Computed values

Compound	Symmetry	Theory	Remark	Lowest optical phonon at the zone centre (negative if imaginary) [cm⁻¹]
Fe5 Nb1 V4	P4/mmm, no. 123	GGA-PBEsol	-	70.02
Ge1 Pd1 Pt1	P6₃mc, no. 186	GGA-PBEsol	-	79.36
Ge1 Sc6 Te5	C2/m, no. 12	GGA-PBEsol	-	55.88
AgBSe2	P-1	PET-MAD-S 1.6+D3(BJ) (machine-learned potential)	-	43.70
La2 N4 W1	Fddd, no. 70	PET-MAD-S 1.6+D3(BJ) (machine-learned potential)	-	57.00
Ir2 Rh1 Sc4	R-3m, no. 166	PET-OMat-S (machine-learned potential)	-	81.40
As1 Ca1 Mg1 Sb1 Sr1	Cmc2₁, no. 36	PET-MAD-S 1.6 (machine-learned potential)	-	61.44
Ba2 Bi1 Cu2 S5	C2/m, no. 12	GGA-PBEsol	-	50.85
Cu6 La2 P3	P-62m, no. 189	PET-OMat-S (machine-learned potential)	-	84.85
In1 Mg1 Rh1 Zr1	F-43m, no. 216	PET-MAD-S 1.6 (machine-learned potential)	-	134.9
Ag3 Al2 Au8	Cmmm, no. 65	MACE-MPA-0 (machine-learned potential)	-	26.16
Cr3 Si4	I4/mmm, no. 139	PET-OMat-S (machine-learned potential)	-	185.1
Co3 Fe4 Pd1	I4₁/amd, no. 141	GGA-PBEsol	-	34.38
Al1 Co4 Ti5	P4/mmm, no. 123	EAM (force field)	doubtful: it relaxed to a cell whose proportions differ from the given one's by over 8%	59.70
Be2 Mg1 S5 Zn2	R3m, no. 160	SevenNet-l3i5 (machine-learned potential)	-	48.34
Hg1 S3 Zn2	R3m, no. 160	Stillinger-Weber (force field)	-	56.34
Co5 Mo1 Ti6	Immm, no. 71	EAM (force field)	-	44.19
Al2 Ni1 Pt1 Ti2	P-6m2, no. 187	EAM (force field)	-	-37.52
Co1 Pd2 Pt2	I4/mmm, no. 139	PET-OMat-S (machine-learned potential)	-	72.55
Pd3 Se2	R32, no. 155	GGA-PBEsol	-	121.3
Hf2 Mo1 Si2 Ta1	Pmc2₁, no. 26	GGA-PBEsol	-	92.42
RuIrO4	Cmmm	SevenNet-l3i5 (machine-learned potential)	-	122.7
ordered Cd₀.₈Hg₀.₂Se₀.₂Te₀.₈	Cm, no. 8	Stillinger-Weber (force field)	-	41.40
Sc4InGaN2	P-6m2	SevenNet-l3i5 (machine-learned potential)	-	66.12
MnPt2Sn4	R-3m	GGA-PBEsol	-	51.69
O4 Ti1 V1	C2/m, no. 12	PET-OMat-S (machine-learned potential)	-	113.8
In2 Sn1 Sr1 Zn1	I4mm, no. 107	GGA-PBEsol	-	22.18
Pt1 V2	Fmmm, no. 69	GGA-PBEsol	doubtful: it relaxed to a cell whose proportions differ from the given one's by over 8%	134.8
Mo5 Ta3	I4mm, no. 107	PET-OMAD-S (machine-learned potential)	-	124.7
Co1 Ga1 Ir1 Sc1	F-43m, no. 216	PET-OMat-S (machine-learned potential)	-	161.8
As5 P1	Aem2, no. 39	PET-MAD-S 1.6+D3(BJ) (machine-learned potential)	doubtful: it relaxed to a cell whose proportions differ from the given one's by over 8%	28.91
Fe3 Sc1 Ti2	P4/mmm, no. 123	GGA-PBEsol	-	112.9